ordered InSe$_{0.5}$S$_{0.5}$ (R3m), point defect I$_\text{Se}$, substituted fraction x = 1/7 by PBEsol+D3 (remark: doubtful: it includes the strain energy of another functional's geometry) -> substitution energy 0.64 eV
PdNiSi2 (P21/m), Au substituting for Pd, 1 in 8 by PET-OMAD-S (machine-learned potential) -> substitution energy 1.29 eV
Li4TiO4 (Cmcm), V substituting for Ti, 1 in 4 by AM05 (remark: doubtful: it includes the strain energy of another functional's geometry) -> substitution energy 2.53 eV
AgO4I (I-42m), Se substituting for I, 1 in 4 by r²SCAN+rVV10 (remark: doubtful: it includes the strain energy of another functional's geometry) -> substitution energy -1.32 eV
Na$_2$CaOF$_2$ (P4/mmm), point defect Li$_\text{Na}$, substituted fraction x = 1/8 by PET-OMAD-S (machine-learned potential) -> substitution energy -0.40 eV
K3GaO3 (C2/m), Rb substituting for K (6-fold site), 1 in 12 by DFT-r2SCAN (remark: doubtful: it includes the strain energy of another functional's geometry) -> substitution energy 0.24 eV
ordered Si$_{0.5}$Sn$_{0.5}$ (P3m1), point defect Sb$_\text{Sn}$ (next to 3 Si and 1 Sn), substituted fraction x = 1/12 by DFT-PBEsol -> substitution energy 0.66 eV
α-cristobalite SiO$_2$ (P4$_1$2$_1$2), point defect B$_\text{Si}$, substituted fraction x = 1/8 by DFT (LDA) -> substitution energy 4.04 eV